CH2C* → CH2* + C* on Si-terminated Mo3Si(110) / rev-vdW-DF2 (remark: not checked against measurements) / reaction energy for separately adsorbed reactants and products: 1.14 eV
diamond cubic silicon (Fd-3m), (Ge(Si)–Si(i)) defect complex, charge +1, spin 1/2, about Cs symmetry, nucleus: Si with 4 Si at 2.35 to 2.37 Å, 4.48 Å from the atom with the most spin, mean of 2 alike / HSE (remark: this charge is never the stable one; the isotropic part lacks core polarization) / smallest-magnitude principal value of the ²⁹Si hyperfine tensor: -58.9 MHz / ²⁹Si hyperfine parameter A_2 (principal values ordered by magnitude): -59.1 MHz / ²⁹Si principal hyperfine coupling constant of largest magnitude: -66.3 MHz
gallium arsenide (GaAs) (F-43m), constant hydrostatic P = −2 GPa, (111)[11-2] shear, other σ_ij relaxed, stress and strain referenced to the state under P alone / RPBE / shear component of the Cauchy stress at an imposed shear strain of 1.4%: 0.43 GPa / shear component of the Cauchy stress at an imposed shear strain of 3.5%: 1.05 GPa / shear component of the Cauchy stress at an imposed shear strain of 7%: 1.99 GPa / shear component of the Cauchy stress at an imposed shear strain of 10.5%: 2.82 GPa / shear component of the Cauchy stress at an imposed shear strain of 14%: 3.52 GPa / shear component of the Cauchy stress at an imposed shear strain of 17.5%: 4.10 GPa
Al(CH3)3(ads) + TiF4(ads) → Al(CH3)3F(ads) + TiF3(ads) on Al-terminated γ-TiAl(110) / r2SCAN+rVV10//rev-vdW-DF2 (remark: this method puts whole depositions too far uphill; the energy of spin polarization is rev-vdW-DF2's; the slab's lower magnetic state isn't used) / reaction energy for separately adsorbed reactants and products: 0.98 eV
intermediate in the aqueous cleavage of the Si-N bond of Si(NHSiH3)3-NH2 (a cluster model of silicon nitride) by acid hydrolysis with H3O⁺, 3 further explicit waters, etchant at 1 mol/L, associative path; at this point: adduct / ωB97M-V/SMD//B3LYP-D4 / Wiberg bond index (WBI) for the Si-N bond to the departing group: 0.44 / IAO-derived charge of the silicon center: 1.71 e / leaving-nitrogen IAO charge: -0.76 e / Wiberg bond index of the newly formed Si–O bond: 0.38
amorphous InGaZnO4, O atom (bonded to 2 In and 1 Ga; 3.69 Å from the defect) at interstitial H (charge +1; as a hydroxyl; nearest metals Ga at 2.3 Å, Ga at 2.4 Å, Zn at 2.6 Å, Zn at 2.6 Å and Ga at 2.9 Å) / r²SCAN (remark: such values missed their lab check; a learned potential made the glass) / ¹⁷O quadrupolar coupling constant C_Q: 5.13 MHz / η (EFG): 0.35
T-phase (P42/nmc) ZrO2 (110) film with 2 layers of metal ions and vacuum on both sides, indexed with a = 3.6 Å, b = 3.6 Å, c = 5.2 Å, coverage of 2 H2O per 26 Å² on each surface / r2SCAN+rVV10 (remark: not checked against measurements) / cation interlayer distance d_1,2, counted from the surface and averaged over the two sides of the slab: 2.548 Å
Cl/Ru(0001) with 1.3 Cl atoms nm⁻² adsorbed on the originally clean surface, reaction 1/2 Cl2(g) → Cl(surface), surface unit cell of 0.76 nm² / RPBE//r2SCAN+rVV10 (remark: r2SCAN+rVV10 missed its lab check) / average reaction energy from zero to this coverage: -2.04 eV
N at the Σ5 (210)[001] symmetric tilt grain boundary of Ir (fcc), interstitial impurity, 1.21 impurity atoms per nm² / LAK + Landauer transport (remark: the same calculation in r2SCAN missed its lab check on pure metals' clean boundaries; may not be converged) / segregation-induced change in GB specific resistance: 0.058 fΩ m² / resistance-area product: 0.545 fΩ m² / average reflection probability R: 52.4 % / area-normalised Landauer conductance, G/A: 0.9614 ×10¹⁵ S/m²
reaction TaHCp2* → TaH(Cp)* + (Cp)* on Si-terminated TaSi2(10-12) / RPBE//rev-vdW-DF2 (remark: this method puts whole depositions too far uphill) / reaction energy for separately adsorbed reactants and products: -1.00 eV
wurtzite ZnO (P63mc), Mg on Zn's site next to interstitial H, charge +1, atom: Zn with 4 O at 1.90 to 2.26 Å and 3 Zn at 2.73 to 2.74 Å, 2.1 Å from the defect / r2SCAN ΔSCF (remark: such values missed their lab check, which had only other elements) / ΔBE(Zn 2p) vs. defect-free bulk: 1.08 eV / initial-state component of the zinc 2p XPS chemical shift, referenced to the defect-free host: 1.33 eV / final-state contribution to the Zn 2p core-level shift relative to the perfect crystal: -0.25 eV
monoclinic HfO2 (P21/c), vacancy of O, charge +1, spin 1/2, on the O site with 3 Hf at a mean 2.08 Å, about C1 symmetry, nucleus: O with 3 Hf at 2.05 to 2.11 Å, 3.65 Å from the atom with the most spin / HSE / ¹⁷O principal hyperfine coupling constant (smallest in magnitude): -6.98 MHz / intermediate-magnitude principal value of the ¹⁷O hyperfine tensor: -7.18 MHz / principal component of A(¹⁷O) with the largest absolute value: -16.1 MHz / core-polarisation term of the isotropic ¹⁷O HFCC: 2.19 MHz
quartz (silica) (P3_221), (Mg(Si)–V(O)) defect complex, charge +1, spin 1/2, about C1 symmetry, nucleus: O with 1 Si at 1.57 Å and 1 Mg at 1.80 Å, 3.14 Å from the atom with the most spin / r2SCAN on HSE06 geometries (remark: HSE06, which gave the structure, may spread the hole too far; in a test radical the isotropic part was over 25% off the all-electron value) / ¹⁷O A_iso: -7.13 MHz / b(¹⁷O) in A∥ = a + 2b: -11.8 MHz
Sc-substituted wurtzite AlN (27.1% cation-site substitution), ε = 0% (biaxial), (0001) film, Al35Sc13N48 SQS supercell, collective wurtzite-to-wurtzite inversion via the layered-hexagonal geometry / HSE06 on r2SCAN+rVV10 geometries (remark: not checked against measurements) / energy barrier for polarization reversal: 271.6 meV per formula unit
clean C54-TiSi2(001), surface Si atom (bonded to 2 Si and 4 Ti, and to Zr of the adsorbate; 0.1 Å below the adsorbate-free surface's top heavy atom; one of 2 alike) beside intact adsorbed ZrCl4, coverage 0.64 × 10¹⁴ cm⁻² / r2SCAN ΔSCF on r2SCAN+rVV10 geometries (remark: its lab check passed, but had no case like this; the thin slab distorts; the surface is metastable, as it has a lower form; partly dissociated, with a bond stretched by over 18%) / binding energy E_b of the silicon 2p3/2 level with respect to the Fermi energy after calibration to one experimental line: 98.89 eV / Si 2p3/2 binding energy shift relative to the substrate peak: -0.08 eV / Si 2p3/2 CLS in the initial-state approximation, relative to the substrate peak: -0.08 eV / relaxation contribution to the Si 2p3/2 chemical shift with respect to the substrate peak: 0.00 eV
amorphous In-Zn oxide (In:Zn = 1:3), O atom (of a hydroxyl; neighbours Zn at 1.96 Å (which has 4 O), In at 2.08 Å (5 O); H at 0.976 Å; 0.98 Å from the defect) at interstitial H (charge -1; as a hydroxyl; nearest metals Zn at 2.4 Å, Zn at 2.4 Å, In at 2.5 Å, In at 2.6 Å and Zn at 3.4 Å) / HSE06 on r2SCAN geometries (remark: such values missed their lab check; a learned potential made the glass; it may ionize in a larger cell; metals trap two of the electrons, and in HSE06 such forms are almost never as stable as charge +1; the sign means little, as η is near 1) / ¹⁷O quadrupolar coupling constant C_Q: 6.96 MHz / η (EFG): 0.74
gaseous Ti(SH)2, name: bis(sulfanyl)titanium / ωB97M-V//ωB97X-D3(BJ) (remark: the singlet is spin-contaminated, so the true gap is probably about twice this) / E(singlet) − E(triplet): 0.35 eV
the gas-phase dissociative ionization e⁻ + PtBr(CO) → Pt(CO) + Br⁺ + 2 e⁻ / ωB97M-V//ωB97X-D3(BJ) (remark: not checked against measurements) / thermodynamic threshold (T = 0 K): 14.45 eV
pair of neutral N atoms in vacuum, different orbitals for different spins, lowest state found / scalar-relativistic r2SCAN / difference between the numbers of majority- and minority-spin electrons at 0.25 Å: 2 / difference between the numbers of majority- and minority-spin electrons at 0.3 Å: 2 / difference between the numbers of majority- and minority-spin electrons at 0.35 Å: 0.00 / difference between the numbers of majority- and minority-spin electrons at 0.4 Å: 0.00 / difference between the numbers of majority- and minority-spin electrons at 0.45 Å: 0.00 / difference between the numbers of majority- and minority-spin electrons at 0.5 Å: 0.00
amorphous In-Ga-Zn oxide (In:Ga:Zn = 1:3:6), Zn atom (neighbours O at 1.92, 1.95 and 2.02 Å; H at 1.65 Å; nearest metal Zn at 2.99 Å; 1.65 Å from the defect) at an O vacancy holding one H (charge -1; as H on metal; the missing O was bonded to 1 In, 2 Ga and 1 Zn; nearest metals Ga at 1.7 Å, Ga at 1.7 Å, Zn at 1.9 Å, In at 2.6 Å and Ga at 3.2 Å) / HSE06 on r2SCAN geometries (remark: such values missed their lab check; a learned potential made the glass; metals trap two of the electrons, and in HSE06 such forms are almost never as stable as charge +1; the sign means little, as η is near 1) / ⁶⁷Zn quadrupole coupling C_Q (eQV_zz/h): 14.1 MHz / η (EFG): 0.95
gas-phase addition MoO2(acac)2 + H2 → Mo(acac)2(OH)2, acac: acetylacetonate / ωB97X-V / H···H separation in the product (cleaved bond): 4.06 Å / Mayer index of the scissile H–H bond after cleavage, in the product: 0.00 / product H-O bond length (bond formed by the reaction): 0.97 Å / H-O Mayer BO (bond formed, product): 0.94 / Hirshfeld atomic charge q(Mo) in the product: 0.76 e
gas-phase reaction Zr(MeCp)Br3 → Zr(MeCp)Br2 + Br / PBE0-D3(BJ) / reactant Zr-Br distance to the leaving group: 2.511 Å / total Wiberg-Mayer bond order to the leaving ligand: 1.00 / inverse compliance constant of the breaking bond: 178 N/m / Bader charge of the leaving ligand in the reactant: -0.60 e / unrelaxed electronic dissociation energy: 439 kJ mol⁻¹
isolated N⁰–Al⁰ atom pair, stationary Al atom bombarded by N at the stated lab energy, classical treatment, repulsive wall only, lowest state found / scalar-relativistic r2SCAN (remark: not checked against measurements) / nuclear stopping cross section at 152 eV: 126 eV Å² / nuclear stopping cross section at 456 eV: 189 eV Å² / nuclear stopping cross section at 1519 eV: 267 eV Å² / nuclear stopping cross section at 4557 eV: 298 eV Å²
gaseous TiH3⁺, triplet, rearranged, cation of: titanium trihydride / ωB97X-D3(BJ) / charge on the Ti atom from Hirshfeld population analysis (HPA): 0.97 e / least positive Hirshfeld charge at a single H center: -0.14 e / Hirshfeld charge of the most positive hydrogen atom: 0.09 e / spin population (Hirshfeld) of the titanium atom: 1.96 / lowest integrated spin density on a single H atom (Hirshfeld partitioning): -0.01 / highest Hirshfeld-partitioned spin population at a single H center: 0.03